DFT results

According to GGA-PBEsol, Lu₂Ac₂TeS₅ in No. 38 has a mean atomic volume of 25 Å³/atom.
At the HISS level, PdPtSi₄ in No. 123 (under 10 GPa pressure) shows an electronic density of states near the Fermi level (within about 0.2 eV) of 0.149 states/eV per atom.
At the r2SCAN+D3(BJ) level, Pt₂Zr₂Se₇Te in No. 156 (+1% [1-100] uniaxial strain) shows a cell parameter a of 3.816 Å, a c lattice constant of 23.00 Å, a density of 7.219 g/cm³, a mean NN distance of 2.622 Å, a smallest first-neighbour distance of zirconium of 2.688 Å and a first-shell Zr bond distance (max.) of 2.707 Å.
According to GGA-PBEsol, GaIn₅Sb₆ in No. 157 (remark: without LO-TO splitting) has a highest-frequency Γ mode without LO–TO splitting of 200 1/cm.
At the mTASK level, PbGa₂BaO₆ in No. 148 shows a calculated band gap of 3.8 eV.
According to HISS, Zn₄CdS₃Te₂ in No. 160 (-1.5% equibiaxial strain in (11-20)) has a calculated smallest valence-to-conduction band gap at the same k-point of 1.668 eV, an E_strain of 3.866 meV/atom and a mean in-plane normal stress in the tension-positive convention of -1.714 GPa.
According to PET-MAD-S 1.6+D3(BJ) (machine-learned potential), GaIn₃ScN₅ in No. 160 (-1.5% equibiaxial strain in (0001)) has an E_strain of 6.041 meV/atom and a mean in-plane normal stress in the tension-positive convention of -4.589 GPa.
At the HISS level, V6Mo3Al2Zn in Immm shows an electronic density of states near the Fermi level (within about 0.4 eV) of 0.599 states/eV per atom and a largest normal-mode wavenumber at the simulation cell's Brillouin-zone center of 387.7 1/cm.
At the GGA-PBEsol level, InCdLi₂ in No. 216 (at the lattice parameters of Li₂IrIn) shows an electronic density of states near the Fermi level (within about 0.2 eV) of 0.212 states/eV per atom, a Fermi-surface average of vF of 12.08 10⁵ m/s, a direction-averaged ωp of 7.421 eV and a directionally averaged resistivity–mean free path product of 11.03 10⁻¹⁶ Ω m².
According to GGA-PBEsol, CaAl₂O₄ (calcium monoaluminate) in No. 11 ((001) biaxial strain, ε∥ = +1.6%, ε⊥ = 0) has an E_strain of 6.782 meV/atom and a mean in-plane normal stress in the tension-positive convention of 6.353 GPa.
At the HSE level, Al₂ZnCu₄Zr in No. 123 shows a calculated band gap of 0.0 eV.
According to DFT-LDA, AuScMg₂ in No. 99 has an electronic density of states near the Fermi level (within about 0.2 eV) of 0.468 states/eV per atom.